First-principles data

(11-20) LiNbO3-type MgO3Ti surface, thickness t = 7.6 Å by hybrid DFT (HSE06) -> computed direct gap E_g,dir 4.835 eV; vs experimental value: bulk MgO3Ti (R-3): band gap 3.7 eV (298 K)
ordered AgBr0.5I0.5 (space group P6_3mc, #186), two-dimensional structure, thickness 1 layer by PBE0@PBE -> computed direct gap E_g,dir 3.484 eV
(110) Mg5O6Zn surface (space group P-4m2, #115), thickness t = 4.0 Å by DFT (LDA) -> computed direct gap E_g,dir 1.697 eV
(11-20) BaSn2SrZn2 surface (space group P-3m1, #164), thickness t = 9.2 Å by r2SCAN+SOC (remark: doubtful: the gap is so narrow that the bands may be crossed or inverted) -> computed direct gap E_g,dir 0.232 eV